{"compound": "O vacancy in amorphous In–Sc–O with a cation ratio In:Sc of 5:1", "system": "E_F at the CBM, referenced to ½O2", "method": "DD-PBE0", "remark": "a learned potential made the glass; not checked against measurements; at some sites another trap is over 1 eV lower", "site-to-site variation (standard deviation) of ΔH_f for the defect with charge 0 [eV]": 0.68}
{"compound": "amorphous gallium zinc oxide (Ga:Zn = 1:2 in atomic ratio) with interstitial fluorine", "system": "E_F at the CBM, referenced to ½F2", "method": "HISS", "remark": "a learned potential made the glass; not checked against measurements", "site-to-site variation (standard deviation) of ΔH_f for the defect with charge -1 [eV]": 0.26}